Simulation summary

hexagonal La$_{2}$O$_{3}$ (space group P$\bar{3}$m1), Hf–Sr defect pair (Hf$_{La}$–Sr$_{La}$), charge +1, spin 1/2, about C1 symmetry, nucleus: Sr with 6 O at 2.41 to 2.76 Å, part of the defect, 5.46 Å from the atom with the most spin / PBEsol on HSE06 geometries (remark: a lower, rearranged state exists; the isotropic part lacks core polarization) / isotropic HFC of ⁸⁷Sr 0.15 MHz / axial part (A∥ − A$_{iso}$)/2 of the ⁸⁷Sr hyperfine interaction -0.02 MHz
the gas-phase insertion SiH(N(CH3)2)3 + GeH2 → CH3N(CH3)Si(GeH3)(N(CH3)2)N(CH3)CH3 / transition-state theory with Eckart tunneling on ωB97M-V//ωB97X-D3(BJ) (remark: this method missed its lab check on rates; overstated, as the saddle lies below the reactants; may be far slower at low pressure) / log10 of the ratio of reaction rate to collision rate at 100 °C in the high-pressure limit -1.1 / log10 of the ratio of reaction rate to collision rate at 200 °C in the high-pressure limit -2.0 / log10 of the ratio of reaction rate to collision rate at 300 °C in the high-pressure limit -2.6 / log10 of the ratio of reaction rate to collision rate at 400 °C in the high-pressure limit -2.9
second saddle point on the pathway for aqueous-phase Si–N cleavage by H$_{3}$PO$_{4}$ in a SiF$_{3}$–NHSiH$_{3}$ cluster representing silicon nitride, no further explicit waters, etchant at 1 mol/L, associative path; at this point: H transfer / B3LYP-D4/C-PCM / d(Si–N) for the bond to the leaving group 1.774 Å / imaginary frequency (absolute value) 549 cm⁻¹
fivefold-coordinated site on FeF$_{3}$(01$\bar{1}$2), reaction Fe* + 3 F* + Hhfac(g) → Fe vacancy + FeF2(hfac)(g) + HF(g) at a top Fe atom (originally bonded to 5 F), A = 1.33 nm² per surface cell / r2SCAN+rVV10 (remark: this method missed its lab check on which materials etch) / ΔE$_{rxn}$ per atom removed (overall reaction) 4.05 eV
near-interface V_Si in a SiO$_{2}$/Si$_{0.75}$Ge$_{0.25}$(110) stack (Si$_{0.75}$Ge$_{0.25}$ strained to Si), distance into Si$_{0.75}$Ge$_{0.25}$ from interface 2: 6.5 Å, first coordination shell of 2 Ge and 2 Si / TASK (remark: one site in one model; the same calculation in HSE06 missed its lab check) / effective Hubbard correlation energy U of the defect at charge +1 0.16 eV / effective Hubbard correlation energy U of the defect at charge 0 0.87 eV
ordered Hf$_{0.5}$Zr$_{0.5}$O$_{2}$ (space group P2$_{1}$), substitutional Bi on the Hf site, atomically ordered alloy / r2SCAN with HSE06 band edges (remark: this method missed its lab check on levels) / zero-phonon line for electron capture in charge state +1 3.73 eV / structural relaxation energy after a defect of charge +1 captures an electron 0.97 eV / avg. phonon energy (e⁻ capture at q = +1) 75 meV / Huang–Rhys factor S (lower bound, electron capture, q = +1) 12.9 / configuration-coordinate crossing-point barrier for electron capture by the +1 charge state 1.96 eV / emission linewidth at 300 K for electron capture by the +1 charge state 0.67 eV
4H-SiC, C–H defect pair (C$_{i}$–H$_{i}$), total spin moment of 0 μB in the +1 charge state and 1 μB in the 0 charge state / HSE06 + one-dimensional multiphonon theory (remark: depends on where the coupling is taken; such values missed their lab check badly, and real capture can be far faster) / direct multiphonon-emission cross section for valence-band hole capture at 300 K, q = 0 3.4e-19 cm² / direct multiphonon-emission cross section for valence-band hole capture at 150 K, q = 0 3.9e-19 cm² / direct multiphonon-emission cross section for valence-band hole capture at 450 K, q = 0 4.4e-19 cm² / hole capture coefficient C$_{p}$ at 300 K by direct multiphonon capture, initial charge state 0 3.1e-12 cm³/s / thermal activation energy of σ$_{p}$ near 300 K, hole capture by the defect in charge state 0 0.01 eV
elementary step Ir(cyclo[CH$_{2}$CHCHCHCHCH])(MeCp)(ads) → Ir(MeCp)(ads) + cyclo[CH$_{2}$CHCHCHCHCH](ads) on Ir(100) / optB88-vdW//rev-vdW-DF2 (remark: the same calculation in rev-vdW-DF2 missed its lab check; a bond is so stretched that an adsorbate may be little more than its pieces; an adsorbate's ring lies on the surface, and has nearly left its metal; the barrier may be too low, as DFT didn't follow the whole path) / forward activation barrier from the adsorbed reactant 0.37 eV